First-principles data

Al5Mn3 in #123 by r2SCAN => largest atomic magnetic moment 3.05 μB, magnetization 0.00 T, magnitude of the spin polarisation P at the Fermi energy 0.00 %, energy of the lowest non-ferromagnetic order relative to the ferromagnetic state -19 meV per magnetic atom
anorpiment (As2S3) by r2SCAN+rVV10 => theoretical lowest direct bandgap 2.25 eV; vs measured: As2S3 (phase not stated): smallest direct gap 2.9 eV (single crystal, optical absorption and reflectivity)
Ru2TaSc in #225, (331) surface by r2SCAN => work function φ 3.92 eV
Cr2Ta2C3 in #166, wavelength: 555, thickness: 200 by PBEsol => b* 4, chroma C* 4, solar absorptivity of a planar surface 42 %, T_vis (daylight, 200 nm thick film) 0.00 %, bandwidth of hyperbolic dispersion 0.37 eV, ΔR between polarizations at 555 nm 2 points